Simulation summary

Nb2Cu3 in I4/mmm was studied in PET-OMat-S (machine-learned potential), where its mean atomic volume equals 14.7 A^3/atom.
Within DFT (r2SCAN), post-perovskite ferric oxide ((001) plane strained biaxially by -2.4%) (remark: doubtful) is found to have an energy difference ΔE with respect to the unstrained lattice of 12.10 meV per atom.
Within DFT (r2SCAN), intermetallic WCo3 in R-3m is found to have a N(E) within ~0.4 eV of E_F of 0.587 states/eV per atom, a DOS spin polarization near E_F of -9.37 % and a highest spin magnetic moment among all atomic sites of 0.832 μB.
manganese cobalt aluminum germanide (Mn2Co4AlGe) in P4/mmm (uniaxial strain ε = -1.5% along [001]) was studied in DFT (r2SCAN), where its mean atomic volume equals 11.4 A^3/atom.
Within DFT-PBEsol, intermetallic MoMg6 in Fm-3m is found to have a mean atomic volume of 21.7 A^3/atom.
Cu2HgSnS2Se2 in C2 was studied in DFT (LDA) (remark: doubtful: it includes the strain energy of another functional's geometry), where its enthalpy of formation equals -0.33 eV per atom.
Within DFT-PBEsol, rubidium magnesium sodium telluride (RbMgNaTe2) in I-4m2 is found to have a Voigt–Reuss–Hill shear modulus of 7.38 GPa, a Young's modulus (Voigt–Reuss–Hill average) of 19.39 GPa, an elastic modulus C11 of 36.90 GPa, an elastic modulus C12 of 9.50 GPa and an elastic modulus C13 of 8.88 GPa.
intermetallic WPt5 in P4/mmm was studied in DFT (r2SCAN), where its unit-cell edge length a equals 2.765 Å, its unit cell dimension c equals 12.06 Å, its ρ equals 20.88 g/cm^3, its mean nearest-neighbor separation equals 2.752 Å, its shortest center-to-vertex distance in the Pt coordination polyhedron equals 2.739 Å and its first-shell Pt bond distance (max.) equals 2.872 Å.
ordered Pt3Al0.5In0.5 in I4/mmm was studied in PET-MAD-S 1.6 (machine-learned potential), where its mean atomic volume equals 15.5 A^3/atom.
Sn4Se3SC4N4F4 in Pm ((001) plane strained biaxially by +0.75%) was studied in rev-vdW-DF2, where its mean atomic volume equals 20.5 A^3/atom.
Within DFT (r2SCAN), Mo10B4AsP in I422 (uniaxial strain ε = +2% along [100]) is found to have a N(E) within ~0.4 eV of E_F of 0.649 states/eV per atom, an energy difference ΔE with respect to the unstrained lattice of 5.004 meV per atom and a uniaxial stress σ (positive in tension) of 6.002 GPa.
Within DFT (r2SCAN), cesium gold hafnium selenide (Cs2Au2HfSe4) in C222 (keeping the Cs2Ag2HfSe4 lattice) is found to have a harmonic average of the effective mass of holes over crystal directions of 0.636 mₑ, a Voigt–Reuss–Hill shear modulus of 13.32 GPa, a Young's modulus (Voigt–Reuss–Hill average) of 33.38 GPa, a ν (Hill average) of 0.253 and a polycrystalline longitudinal elastic wave velocity v_l of 2.469 km s⁻¹.
ordered As2S0.5Se2.5 in C2/m was studied in PET-OMat-S (machine-learned potential), where its Voigt–Reuss–Hill shear modulus equals 17.73 GPa, its Young's modulus (Voigt–Reuss–Hill average) equals 43.20 GPa, its ν (Hill average) equals 0.218, its polycrystalline longitudinal elastic wave velocity v_l equals 3.187 km s⁻¹, its aggregate shear-wave velocity V_S equals 1.913 km s⁻¹ and its Debye temperature derived from elastic moduli equals 215.7 K.
Within PET-OMat-S (machine-learned potential), intermetallic Ru2Co5Ni3 in P3m1 is found to have a Voigt–Reuss–Hill shear modulus of 96.64 GPa, a Young's modulus (Voigt–Reuss–Hill average) of 249.8 GPa, an elastic modulus C11 of 350.3 GPa, an elastic modulus C12 of 150.2 GPa, an elastic modulus C13 of 115.9 GPa and an elastic modulus C33 of 341.5 GPa.
Within MACE-MPA-0 (machine-learned potential), intermetallic HfNi8 in I4/mmm is found to have an elastic modulus C44 of 106.7 GPa, a ν (Hill average) of 0.314, a polycrystalline longitudinal elastic wave velocity v_l of 5.307 km s⁻¹, an aggregate shear-wave velocity V_S of 2.764 km s⁻¹ and a Debye temperature derived from elastic moduli of 404.2 K.
sodium silver iodide (NaAgI6) in P-1 ((001) plane strained biaxially by +1.5%) was studied in DFT (r2SCAN) (remark: doubtful), where its harmonic average of the effective mass of holes over crystal directions equals 0.390 mₑ.
Mg2Cd5STe6 in Cm (uniaxial strain ε = -1% along [010]) was studied in DFT (r2SCAN), where its electron effective mass equals 0.14 mₑ.
Within r2SCAN+rVV10, MoVS3Se in Pm is found to have a ρ of 4.922 g/cm^3, a mean nearest-neighbor separation of 2.381 Å, a unit-cell edge length a of 5.815 Å, a unit cell dimension b of 3.205 Å, a unit cell dimension c of 5.830 Å and a lattice angle β of the conventional cell of 90.14 °.
intermetallic Ta4RuCo7 in P2/m ((001) plane strained biaxially by +1.2%) was studied in DFT-PBEsol, where its unit-cell edge length a equals 4.828 Å, its unit cell dimension b equals 4.773 Å, its unit cell dimension c equals 6.631 Å, its ρ equals 13.45 g/cm^3, its mean nearest-neighbor separation equals 2.473 Å and its shortest center-to-vertex distance in the Co coordination polyhedron equals 2.339 Å.
Within DFT (LDA), yttrium iridium oxide (Y6IrO12) in R-3 (uniaxial strain ε = +4.5% along [0001]) is found to have a highest spin magnetic moment among all atomic sites of 1.352 μB.
intermetallic Ti5Ru3 in P4/mmm ((100) plane strained biaxially by +2.4%) was studied in DFT (r2SCAN), where its unit cell dimension c equals 12.98 Å, its ρ equals 7.271 g/cm^3, its mean nearest-neighbor separation equals 2.671 Å, its shortest center-to-vertex distance in the Ru coordination polyhedron equals 2.666 Å, its first-shell Ru bond distance (max.) equals 2.686 Å and its strain perpendicular to the (100) plane equals -1.156 %.
Within AK13, silver cadmium gallium telluride (AgCd2GaTe4) in I-42m is found to have an electron effective mass of 0.17 mₑ.
Within AK13, MgZn3SeTe3 in P3m1 is found to have an orientationally averaged electronic relative permittivity ε_r,∞ of 5.908 and a n_avg (long-wavelength limit, mean over directions) of 2.431.
Within DFT-PBEsol, SnGe4Si7 in Cm is found to have a mean atomic volume of 21.9 A^3/atom.